Crystal & Space group & System & Functional & Remark & Result \\
\hline
amorphous indium gallium oxide with an atomic In:Ga ratio of 1:2 & - & O atom (of a hydroxyl; neighbours Ga at 1.85 Å (which has 4 O), In at 2.35 Å (6 O), In at 2.49 Å (6 O); H at 1.013 Å; 1.01 Å from the defect) at interstitial H (charge +1; as a hydroxyl; nearest metals Ga at 2.4 Å, In at 2.8 Å, Ga at 2.8 Å, In at 3.0 Å and Ga at 3.1 Å) & LAK with a full core hole on r2SCAN geometries & such values missed their lab check; a learned potential made the glass & O K-edge onset energy relative to that of the same atom in the defect-free cell 2.07 eV; O K-edge XAS centroid shift vs. the same atom in the defect-free structure 1.13 eV \\
ZB InAs & - & bismuth substituting for arsenic (Bi_{As}), neutral, 1e20 defects/cm³ & PBEsol (partly with r2SCAN force constants) + T-matrix and Boltzmann transport & the same calculation in r2SCAN missed its lab check; the host's gap nearly or wholly closes in this functional & ⟨τph-def⁻¹⟩ at 0.5 THz (mass difference only) 0.12 ns⁻¹; ⟨τph-def⁻¹⟩ at 1 THz (mass difference only) 8.0 ns⁻¹; ⟨τph-def⁻¹⟩ at 1.5 THz (mass difference only) 15 ns⁻¹; ⟨τph-def⁻¹⟩ at 2 THz (mass difference only) 10 ns⁻¹ \\
HfO2 & Pca21 & Al on Hf's site next to N on O's site, charge +1, spin 1/2, on the O site with 3 Hf at a mean 2.10 Å, about C1 symmetry, nucleus: O with 1 Al at 1.93 Å and 2 Hf at 2.05 to 2.12 Å, 2.67 Å from the atom with the most spin & PBEsol on HSE06 geometries & the electron may be partly the host's own & isotropic ¹⁷O hyperfine constant A_iso -4.60 MHz; axial component of the ¹⁷O hyperfine tensor, (A∥ − A_iso)/2 -3.80 MHz; ¹⁷O nuclear quadrupole coupling e²Qq/h 1.68 MHz; net spin within the atom's Voronoi cell 0.023 electrons \\
amorphous oxide with a metal composition of In:Ga:Zn = 1:3:6 & - & O atom (bonded to 1 Ga and 2 Zn; 3.65 Å from the defect) at an O vacancy holding one H (charge -1; as H on metal; the missing O was bonded to 1 Ga and 3 Zn; nearest metals Zn at 1.5 Å, Ga at 1.7 Å, Zn at 2.0 Å, Zn at 2.3 Å and Ga at 3.5 Å) & DFT (r2SCAN) & not checked against measurements; a learned potential made the glass; metals trap two of the electrons, and in HSE06 such forms are almost never as stable as charge +1; without the cell's charged background, about 0.2 eV higher per unit of positive charge; with the core hole its sign may differ & ΔEB(O 1s, initial state) with respect to the pristine-film O average -0.21 eV; initial-state chemical shift of the O 1s XPS binding energy from the same atom's defect-free value -0.01 eV \\
reconstructed OH-terminated amorphous SiO₂ surface with 2.8 HF/nm² added & - & recoil ejection of SiF2 from the surface, kick along the outward normal to the group SiF2 as a whole, which has 2 Si-O bonds to the surface and whose Si lies 3.09 Å below the highest atom, 1.45 nm² cell at 0 K, one trajectory after a recoil of 20.83 eV, the departing fragment being the kicked atoms with any ligands that hung on them, less any that have broken away & r2SCAN molecular dynamics & a learned potential made the glass & sum of the atomic-sphere magnetic moments of the departing fragment at 6.9 fs 0.00 μ_B; sum of the atomic-sphere magnetic moments of the departing fragment at 13.7 fs 0.00 μ_B; sum of the atomic-sphere magnetic moments of the departing fragment at 22.53 fs 0.00 μ_B; sum of the atomic-sphere magnetic moments of the departing fragment at 32.47 fs 0.00 μ_B; sum of the atomic-sphere magnetic moments of the departing fragment at 45.17 fs 0.00 μ_B; sum of the atomic-sphere magnetic moments of the departing fragment at 63.17 fs 0.00 μ_B \\
w-AlN(0001) parallel-plate capacitor (HfN(110) plates, shorted, V = 0) & - & 8 cation planes thick, rock-salt HfN strained to fit the film, abrupt single-domain model & r2SCAN+rVV10 & not checked against measurements & Pz(mid-film structure) − Pz(layered hexagonal) at zero field 131.8 μC/cm²; electric displacement at the centre of the film 129.1 μC/cm²; relative change in out-of-plane lattice spacing from bulk to film center at the same in-plane lattice -0.3 %; bulk ⟨Δz⟩ (mean out-of-plane polar cation–anion offset) 0.59 Å \\
CH₂CH(ads) → CH₂(ads) + CH(ads) on mixed-terminated (Co/Si) CoSi₂(110) & - & - & r2SCAN+rVV10//rev-vdW-DF2 & the same calculation in rev-vdW-DF2 missed its lab check & Ea from the adsorbed reactant 1.17 eV \\
amorphous indium zinc oxide with an atomic In:Zn ratio of 2:1 & - & In atom (bonded to 6 O at 2.08 to 2.37 Å), defect-free, quenched sample 7 & HSE06 on r2SCAN geometries & such values missed their lab check, which had only other elements; a learned potential made the glass & quadrupole coupling constant C_Q of ¹¹⁵In -271 MHz \\
gaseous CF3COMe & - & name: 1,1,1-trifluoroacetone & G0W0@ωB97X-D3(BJ)//ωB97X-D3(BJ) & not checked against measurements & binding energy of occupied level 11, counted from the highest, with levels of like energy grouped 20.7 eV; binding energy of occupied level 12, counted from the highest, with levels of like energy grouped 21.5 eV; binding energy of occupied level 13, counted from the highest, with levels of like energy grouped 24.2 eV; binding energy of occupied level 14, counted from the highest, with levels of like energy grouped 25.6 eV; binding energy of occupied level 15, counted from the highest, with levels of like energy grouped 33.5 eV; binding energy of occupied level 16, counted from the highest, with levels of like energy grouped 38.7 eV \\
hydroxylated monoclinic ZrO₂(1̄11) surface (4.5 bridging OH/nm²) & - & N atom (bonded to 3 F, and to Zr of the surface) of intact adsorbed NF3, coverage 0.75 per nm² & HSE06 ΔSCF on r2SCAN+rVV10 geometries & not checked against measurements; at best metastable, as a reacted form is lower; less sure, as electrons probably drifted into a level that the hole pulls down; functionals disagree widely & nitrogen 1s core-electron binding energy shift (ΔCEBE) from N bonded to 3 F in gaseous NF₃ -1.56 eV \\
wurtzite AlN & - & osmium substituting for aluminum (Os_{Al}), net spin 1 μB at charge 0 and 2 μB at charge -1 & hybrid DFT (HSE06) & such values missed their lab check & lattice relaxation energy in charge state 0, starting from the relaxed structure of charge state -1 0.71 eV; Huang–Rhys factor in charge state 0, starting from the geometry of charge state -1 12; 1D effective phonon energy ħΩ, charge 0, 0/-1 CCD 51 meV; lattice relaxation energy in charge state -1, starting from the relaxed structure of charge state 0 0.70 eV; Huang–Rhys factor in charge state -1, starting from the geometry of charge state 0 12; 1D effective phonon energy ħΩ, charge -1, 0/-1 CCD 49 meV \\
Ga₂O₃ in the amorphous state & - & Ga atom (bonded to 4 O; 2.82 Å from the defect) at interstitial H (charge -1; as H on metal; nearest metals Ga at 1.5 Å, Ga at 2.2 Å, Ga at 2.7 Å, Ga at 2.8 Å and Ga at 2.9 Å) & DFT (r2SCAN) & not checked against measurements; a learned potential made the glass; usually not the lowest form at this charge; without the cell's charged background, about 0.2 eV higher per unit of positive charge; with the core hole its sign may differ & ΔEB(Ga 1s, initial state) with respect to the pristine-film Ga average 0.39 eV; initial-state chemical shift of the Ga 1s XPS binding energy from the same atom's defect-free value -0.07 eV \\
O vacancy in the interfacial region between Al₂O₃ and the In-terminated InP(001) substrate & - & 5.8 Å into the amorphous Al2O3 from interface 2, the lower cation-terminated (001) face of InP against Al2O3, at a site bonded to 3 Al & TASK & one site in one model; a nearby site is lower; a lower state of another sort isn't counted; not converged with the cell's size; a lower structure may be missing; the same calculation in HSE06 missed its lab check & effective correlation energy U_eff at charge state +1 0.59 eV \\
the reaction HCOOH* → HCO* + OH* on Rh(211) precovered with 1.7 (EtCp) per nm² & - & 1.78 nm² cell & harmonic transition-state theory on rev-vdW-DF2 & this method missed its lab check on clean surfaces' barriers & log10(kf/s⁻¹) at 200 °C 6.2; log10(kf/s⁻¹) at 300 °C 7.2; log10(kf/s⁻¹) at 400 °C 7.9; log10 of the reverse reaction rate per site in s⁻¹ at unit coverages and 300 °C 2.0 \\
pristine tantalum (110) substrate & - & C atom (in C8H13Pt; bonded to 3 H and Pt) of reacted Pt(MeCp)Me3 (split into C8H13Pt (on Ta) and CH3 (on Ta)), coverage 0.81 per nm² & r2SCAN ΔSCF on r2SCAN+rVV10 geometries & its lab check passed, but had no case like this; other products may be lower & binding energy of the C 1s photoemission line (zero at the Fermi level, calibrated using one measured line) 283.27 eV \\
bixbyite In₂O₃ & Ia3̄ & gallium substituting for indium next to molybdenum substituting for indium (Ga_{In}–Mo_{In}), charge +3, on the In site with 6 O at 2.13 to 2.23 Å, atom: Mo with 6 O at 1.81 to 2.17 Å, part of the defect & PBEsol ΔSCF on r2SCAN geometries & such values missed their lab check, which had only other elements; less sure, as charge may have moved towards the hole & Mo 3d core-level binding energy shift relative to substitutional Mo on the In site in charge state +3 -0.08 eV \\